1. Ir3Li in P4/mmm: r2SCAN basal-plane ρ_e-ph at room temperature 9.629 μΩ cm, c-axis resistivity due to electron-phonon scattering at room temperature 14.30 μΩ cm, e-ph coupling constant 0.376, electronic MFP λ_e (T = 300 K) 7.295 nm